InZr<sub>3</sub>C<sub>2</sub> MAX phase was studied in r2SCAN meta-GGA, where its field gradient Vzz (In) equals -26.1 ×10²¹ V/m², its field gradient's asymmetry (In) equals 0.00, its quadrupole coupling size (In) equals 487 MHz, its highest NQR line (In) equals 81.2 MHz, its field gradient Vzz (C) equals 0.50 ×10²¹ V/m² and its field gradient's asymmetry (C) equals 0.00.
Within r2SCAN meta-GGA, Cu<sub>3</sub>MgCa<sub>2</sub>As<sub>4</sub> (P-4m2) is found to have a field gradient Vzz (Ca) of 0.71 ×10²¹ V/m², a field gradient's asymmetry (Ca) of 0.04, a quadrupole coupling size (Ca) of 0.697 MHz, a highest NQR line (Ca) of 0.149 MHz, a field gradient Vzz (Mg) of -0.20 ×10²¹ V/m² and a field gradient's asymmetry (Mg) of 0.00.
Hf3Pd4In2 (P-3m1) was studied in r2SCAN meta-GGA, where its states at the Fermi level per eV per atom of its element (Hf 5d) equals 0.66, its states at the Fermi level per eV per atom of its element (Pd 4d) equals 0.20, its states at the Fermi level per eV per atom of its element (In 5s) equals 0.017 and its states at the Fermi level per eV per atom of its element (In 5p) equals 0.27.
Within r2SCAN meta-GGA, CuPt<sub>3</sub>Y<sub>2</sub>Ge<sub>4</sub> (P-4m2) is found to have a volume of 18.1 Å³/atom.
Within r2SCAN meta-GGA, Mg2Ir (Cmcm) is found to have an absorption of a small sphere in water (400 to 700 nm) of 17 μm²/μm³ and an absorption of a small sphere in water (700 to 1350 nm) of 4.8 μm²/μm³.
Within r2SCAN meta-GGA, Zn<sub>2</sub>SiO<sub>5</sub> (Imm2) is found to have an electron effective mass of 0.53 m_e.
Rh<sub>4</sub>CoCa<sub>2</sub>B<sub>4</sub> (Fmmm) was studied in r2SCAN meta-GGA, where its electrons per atom (filled shells, Co 3d) equals 7.9, its band centre from the Fermi level (filled shells, Co 3d) equals -1.61 eV, its electrons per atom (filled shells, Rh 4d) equals 8.3, its band centre from the Fermi level (filled shells, Rh 4d) equals -3.06 eV, its electrons per atom (filled shells, B 2p) equals 2.5 and its band centre from the Fermi level (filled shells, B 2p) equals -3.61 eV.
Ba3Ga3Ge2 (Cmcm) was studied in r2SCAN meta-GGA, where its plasma frequency equals 2.12 eV, its rms Fermi velocity equals 4.49 ×10⁵ m/s, its resistivity times mean free path equals 51.4 ×10⁻¹⁶ Ω m², its lowest plasma frequency equals 1.02 eV, its highest plasma frequency equals 3.14 eV and its resistivity times mean free path along best axis equals 24.7 ×10⁻¹⁶ Ω m².